DFT results

| crystal | system | functional | remark | mean H-P ICOHP for added H bonded to 1 P [eV] | mean hydrogen–phosphorus bond order (ICOBI) for added hydrogen bound to 1 P |
|---|---|---|---|---|---|
| InP(110) (initially clean) + 6.1 HF(ads) per nm² | 1.47 nm² slab cell | r2SCAN+rVV10 | from a provisional projection | -6.59 | 0.95 |